Simulation summary

With PBEsol on r²SCAN geometries, we obtain for Al in solid solution in hafnium(IV) carbide (Fm$\bar{3}$m, no. 225) (chemical potentials bounded by the elemental phases or spontaneous vacancy formation, competing compounds not considered) (remark: the same calculation in r2SCAN missed its lab check; this route is in doubt) an equilibrium activation energy of diffusion by Hf vacancies, from its most stable site (Hf-rich) of 11.97 eV and an equilibrium activation energy of diffusion by Hf vacancies, from its most stable site (C-rich) of 10.75 eV.